Compound, Symmetry, Case, Theory, Remark, Result
beta-Si3N4, -, "carbon at the silicon position paired with magnesium at the silicon position (C_Si–Mg_Si), charge -1, spin 1/2, about C1 symmetry, nucleus: Si with 4 N at 1.70 to 1.74 Å, 1.7 Å from the atom with the most spin", HSE06 hybrid DFT, -, N↑ − N↓ in the atom's Voronoi cell 0.008 electrons; s contribution to the site's PAW-sphere spin magnetisation -0.003 electrons; integrated p spin density inside the atomic PAW sphere -0.004 electrons; Nd↑ − Nd↓ in the atom's PAW sphere 0.008 electrons
Zn_i in amorphous MoN, -, "relaxed from the largest voids, site-averaged", RPBE on r2SCAN geometries, not checked against measurements; a learned potential made the glass, E_sol vs. bulk Zn 1.13 eV
the reaction Ru(CH2CHCH2)2(cod)* → Ru(cyclo[CCH2CH2CHCHCH2CH2CH])(CH2CHCH2)2* + H* on Ru(0001) precovered with 7.5 NH per nm², -, "1.59 nm² cell, cod: 1,5-cyclooctadiene", optB88-vdW//rev-vdW-DF2, the same calculation in rev-vdW-DF2 missed its lab check on clean surfaces' barriers; the layer has a lower arrangement that the search missed, activation barrier relative to the adsorbed reactant 1.47 eV; ETS − E(gas-phase reactant) 0.41 eV
SiC, F-43m, "O on Si's site at the intrinsic stacking fault on (111), charge 0, relative to its site in the bulk", PBEsol on rescaled r2SCAN geometries (VASP), not checked against measurements, "E_seg (hexagonal stacking, 0.3 Å from the fault midplane toward the cation face) -0.029 eV; relative energy of the site in a hexagonally stacked layer 2.2 Å from the fault centre towards the anion-terminated face 0.012 eV"
an O vacancy with 2 N in place of 2 O beside it near the interface of amorphous SiO2 on amorphous InGaZnO4, -, 1.6 Å into the amorphous SiO2 from interface 1, r2SCAN meta-GGA, one site in one model; includes a wider rearrangement of the stack; an unsure charge correction; the same calculation in HSE06 missed its lab check, +4/+3 CTL referenced to the VBM of amorphous InGaZnO4 0.39 eV
Al3Zr, Pm-3m, "antisite disorder, long-range order parameter 0.00, where 1 is ordered and 0 random", DFT (PBEsol), "the lattice partly rebuilt itself on relaxing; a cell changed shape, which a film might not allow", d_min(Zr–Zr) 2.88 angstrom; minimum interatomic distance r_min for Zr-Al pairs 2.68 angstrom; d_min(Al–Al) 2.53 angstrom
fully H-terminated Si(110) surface dosed with a further 9.6 H atoms per nm², -, "recoil ejection of SiH3 from the surface, surface-normal impulse toward the vacuum on all of SiH3, linked to the slab by 1 Si–Si bond, its Si located 2.44 Å below the uppermost atom, 1.25 nm² cell at 0 K", r2SCAN molecular dynamics, this method missed its lab check on differences between elements' cohesive energies; it passes close to another atom; the threshold for a recoil of one of its atoms alone could be quite different, threshold energy for recoil ejection 8.07 eV; ratio of the recoil energy threshold to the removal energy with atoms held fixed 2.54
"(010) surface of β-Ga2O3, hydroxylated with 5.8 terminal and 5.8 bridging OH groups per nm², following adsorption of 2.9 HF per nm²", -, 1.37 nm² supercell, r2SCAN+rVV10, the starting surface has a lower form, "highest occupied state of the slab's upper half relative to the vacuum level -6.96 eV; lowest empty level of the top half of the slab, measured from vacuum -3.42 eV"
clean InN(0001) surface with indium adatoms in a (2×2) arrangement, -, "reaction InCH3(g) → InCH3* (adsorption of a growth species), 1.30 nm² supercell", RPBE//r2SCAN+rVV10, not checked against measurements; its electronic state is in doubt, adsorption energy Ead (more negative means stronger binding) -1.89 eV
"tetragonal ZrO2:Mg,Nb (P42/nmc, 6.25% Mg and 12.5% Nb relative to all cations)", -, "cell and ions relaxed to zero stress, single Zr26Nb4Mg2O64 SQS cell", DFT-LDA, the same calculation in r2SCAN+rVV10 missed its lab check, energy relative to the polar orthorhombic Pca2_1 phase 11.1 meV per formula unit
protolytic elimination of CH4 from Al(CH3)2Cl + PH3 to form Al(CH3)(PH2)Cl in the gas phase, -, -, ωB97M-V//ωB97X-D3(BJ), -, Eckart tunnelling correction κ for the highest-energy TS at 100 °C 3.9; Eckart tunnelling correction κ for the highest-energy TS at 200 °C 2.2; Eckart tunnelling correction κ for the highest-energy TS at 300 °C 1.7; Eckart tunnelling correction κ for the highest-energy TS at 400 °C 1.4
tetragonal P42/nmc HfO2 co-doped with Sc on 6.25% of cation sites and H on 3.12% of anion sites, -, "cell and ions relaxed to zero stress, single Hf30Sc2O62H2 SQS cell", HSE06 hybrid DFT, "not checked against measurements; the cell is held, and may deform if free", mean electronic dielectric constant 4.45
cubic Ni3Si, Pm-3m, rhenium at the silicon position (Re_Si), r2SCAN meta-GGA, -, Bader charge on Re 0.35 e; local magnetic moment on Re 0 μ_B; trace of the relaxation volume tensor 4.6 Å³; closest Re-Ni contact 2.46 angstrom
zinc blende SiGe, F-43m, "rhenium at the silicon position (Re_Si), an ordered alloy, charge +1, spin 1, about Td symmetry, nucleus: Si with 4 Ge at 2.40 to 2.41 Å, 3.96 Å from the atom with the most spin, mean of 12 alike", HSE06 hybrid DFT, a mean over unlike nuclei or directions; the isotropic part lacks core polarization, Si-29 contact hyperfine constant -13.3 MHz; axial spin-dipolar term b of the ²⁹Si A-tensor (A∥ = a_iso + 2b) -1.33 MHz
Al2O3 on Si(001), -, Si atom (bonded to 1 O at 1.81 Å and 2 Si at 2.33 Å; 0.0 Å from the defect's centre; 0.6 Å into the Si from the interface) at a Si dangling bond (backed by two Si and one O) (charge -1; 0.6 Å into the Si from the interface) in a stack, PBEsol ΔSCF on HSE06 geometries, atoms' shifts narrowly missed their lab check; one small model of the interface; the frozen core made Si's shifts 12% too large in test molecules, "Si 2p XPS chemical shift from the mean binding energy inside the defect-free silicon -0.08 eV; initial-state term of the Si 2p XPS chemical shift, measured from the mean peak position within the Si layer of the defect-free model -0.34 eV; final-state shift ΔEFS(Si 2p) from the mean line inside defect-free Si 0.26 eV"
TaN, P-62m, "Ar migration by the interstitial mechanism, on the way Ar takes a site of N and pushes that atom out, in the fastest direction, along [001], under 1 bar of Ar, as if the solution stayed dilute and no compound formed", RPBE + harmonic transition-state theory on rescaled r2SCAN geometries and vibrations, "not checked against measurements; the small cell strains the interstitial, raising its energy; the small cell strains the saddle, raising its energy; one saddle of the network is mostly a move of host atoms, with an assumed prefactor; a lower path may have been missed", log₁₀ of the permeability Φ (atoms m⁻¹ s⁻¹) at 100 °C -203.4; log₁₀ of the permeability Φ (atoms m⁻¹ s⁻¹) at 400 °C -105.8; log₁₀ of the permeability Φ (atoms m⁻¹ s⁻¹) at 800 °C -60.5
polar Pca2₁ phase of Hf0.5Zr0.5O2 with 12.5 cat.% Ti, -, "lattice-matched to the polar phase's (111) plane under 0% biaxial strain, own minimum-energy orientation, cation disorder from a single Hf14Zr14Ti4O64 SQS", DFT (PBEsol), not checked against measurements, energy relative to the polar orthorhombic Pca2_1 film 0.0 meV per formula unit
uncovered InP(110), -, "band of the C-H stretch of CH3 bonded to N (the higher in wavenumber of 2 such; one mode per cell) at the reacting site after the step SiMe3(NMe2) → SiMe3* + NMe2*, 1.5 nm² surface cell", DFT (PBEsol), the product may have lower forms, average bond length for the stretching mode 1.113 angstrom
single F-for-O substitution in a low-density model of amorphous InGaZnO4 at 4.75 g/cm³, -, "O site, defect-free cell: d(O–Ga) = 1.88 Å, d(O–Zn) = 2.01 Å, d(O–In) = 2.26, 2.45 Å", r2SCAN meta-GGA, a learned potential made the glass; not checked against measurements; one site in one model; includes a lasting rearrangement of the glass, "Fermi level, counted upwards from the conduction band minimum, at which the ion takes two electrons and parts into a neutral O vacancy and a distant ion (charge +1) 0.71 eV"
clean rutile SnO2(110), -, "ordered monolayer of the phosphonic acid C6H7O3P (R-PO(OH)2 → RPO3H* + H*, R = phenyl, H* on a surface anion), grafting density 4.66 molecules/nm², 2 per simulation cell", BEEF-vdW on rev-vdW-DF2 geometries, "not checked against measurements; sensitive to the slab's thickness; not every molecule is bonded to the surface; protons moved, so the layer isn't quite the equation's product", "average reaction energy per adsorbate (uncoated surface and gas as reference, negative = favourable) -2.11 eV"
homogeneous gas reaction in which Ru(PF3)4 oxidatively adds CH4 to afford RuH(CH3)(PF3)4, -, -, ωB97M-V//ωB97X-D3(BJ), -, Eckart tunnelling correction κ for the highest-energy TS at 100 °C 1.7; Eckart tunnelling correction κ for the highest-energy TS at 200 °C 1.4; Eckart tunnelling correction κ for the highest-energy TS at 300 °C 1.3; Eckart tunnelling correction κ for the highest-energy TS at 400 °C 1.2
α-cristobalite SiO2(101) with 4.9 single silanols per nm², -, "etch step (*O)2SiCl2 + HCl(g) → (*O)SiCl3 + *OH (HCl breaking the Si-O back bond; once the site has reacted with 1 HCl), 1.63 nm² cell", HSE06-D3(BJ)//r2SCAN+rVV10, not checked against measurements, initial-state adsorption energy Ead (negative for binding) -0.44 eV; product energy minus the sum of the isolated reactant energies 0.71 eV; energy of reaction from isolated reactants to product at the most favorable site sampled -0.01 eV
wurtzite GaN, P63mc, "Be on Ga's site next to interstitial Be, charge +1, Cs symmetry, local vibrational mode: the 2nd highest of 10", r2SCAN meta-GGA, -, ν_harm(¹⁵N) − ν_harm(¹⁴N) for substitution of one N at a distance of 1.68 Å from the defect Be -8.6 cm^-1
(V_N + 2H) defect near the interface of Si2N2O with the Si(001) substrate, -, "depth in Si = 0.2 Å, relative to interface 1", HISS, one site in one model; the passivant doesn't stay bonded at the defect; the same calculation in HSE06 missed its lab check, "Et − Ev (+1/0), Si 0.90 eV"
cubic MgO, Fm-3m, "boron at the magnesium position paired with boron at the magnesium position (B_Mg–B_Mg), charge -1, spin 1/2, about C2v symmetry, nucleus: O with 1 B at 1.50 Å and 5 Mg at 2.10 to 2.24 Å, 1.5 Å from the atom with the most spin, mean of 2 alike", PBEsol on HSE06 geometries, -, ¹⁷O Fermi contact term 0.47 MHz; anisotropic ¹⁷O hyperfine coupling constant b (A∥ = a + 2b) -6.00 MHz; ¹⁷O quadrupole coupling constant -3.61 MHz; N↑ − N↓ in the atom's Voronoi cell 0.035 electrons
amorphous indium gallium zinc oxide with an atomic ratio of In:Ga:Zn = 10:1:1, -, "O atom (bonded to 4 In; 3.04 Å from the defect) at an O vacancy (charge 0; the missing O was bonded to 2 In and 1 Ga; nearest metals Ga at 1.5 Å, In at 1.6 Å, In at 2.3 Å, In at 3.2 Å and In at 3.5 Å)", LAK on r2SCAN geometries, such values missed their lab check; a learned potential made the glass, nuclear quadrupole coupling constant C_Q of ¹⁷O -1.55 MHz
gaseous Mo(O2CH)2, -, name: bis(formato)molybdenum, binary-encounter-Bethe (BEB) theory on G0W0 levels//ωB97X-D3(BJ), not checked against measurements, maximum total electron ionization cross section σ_max 15.6 Å²; energy of the electron-impact ionisation cross-section maximum 88 eV
adsorbate-free AlN(10-10), -, "reaction C3H8(g) → CH(CH3)2* + H* (dissociative adsorption; CH(CH3)2 goes to the Al atom and H to the N atom) at two top atoms that face each other across a trough (bare Al and bare N), cell area 1.23 nm²", r2SCAN+rVV10, charges from the smooth valence density, "Bader net charge of the atoms supplied by the gas, at the transition state -0.22 e; total Bader charge of the atoms that came from the gas, with the products adsorbed -0.31 e"
product complex of the gas-phase abstraction Al(CH3CH(CH3)O)(CH3)2 + NH2 → Al(CH3C(CH3)O)(CH3)2 + NH3, -, 2S+1 = 2, ωB97M-V//ωB97X-D3(BJ), not checked against measurements, enthalpy relative to the separated reactants at 298 K -166.7 kJ/mol
protolytic elimination of HCl from Nb(OH)Cl4 + H2O to form Nb(OH)2Cl3 in the gas phase, -, -, transition-state theory with Eckart tunneling on r2SCAN-D4//ωB97X-D3(BJ), the same calculation in ωB97M-V missed its lab check on rates, "log10 rate constant (cm3 molecule-1 s-1, 100 °C, high-P limit) -13.6; log10 rate constant (cm3 molecule-1 s-1, 200 °C, high-P limit) -13.6; log10 rate constant (cm3 molecule-1 s-1, 300 °C, high-P limit) -13.5; log10 rate constant (cm3 molecule-1 s-1, 400 °C, high-P limit) -13.5"
bare Mo(110), -, "Si atom (in C8H21N2Si; bonded to H and 2 N, and to 4 Mo of the surface) of reacted SiH2(NHtBu)2 (split into C8H21N2Si (on Mo) and H (on Mo)), coverage 0.65 per nm²", r2SCAN ΔSCF on r2SCAN+rVV10 geometries, not checked against measurements; other products may be lower, "core-level Si 2p3/2 binding-energy shift (relative to Si bonded to 2 H and 2 N in gaseous SiH2(NHtBu)2, after adding the adsorbate-free surface's work function) -1.44 eV; initial-state part of the Si 2p3/2 shift (relative to Si bonded to 2 H and 2 N in gaseous SiH2(NHtBu)2, after adding the adsorbate-free surface's work function) 1.68 eV; final-state (screening) part of the Si 2p3/2 shift (relative to Si bonded to 2 H and 2 N in gaseous SiH2(NHtBu)2, after adding the adsorbate-free surface's work function) -3.12 eV"
the reaction Ni(dmap)2* → Ni(CH3N(CH3)CH2C(CH3)O)(dmap)* + H* on Al/Ni-terminated NiAl(110) precovered with 4.9 Al(CH3) per nm², -, "1.64 nm² cell, dmap: 1-dimethylamino-2-propoxide", harmonic transition-state theory on r2SCAN+rVV10//rev-vdW-DF2, "the same calculation in rev-vdW-DF2 missed its lab check on clean surfaces' barriers; close to its periodic image, so may depend on the cell's size; the barrier may be too high, as the path starts above the reactants' lowest state", log10 of the reverse reaction rate per site in s⁻¹ at unit coverages and 300 °C 8.1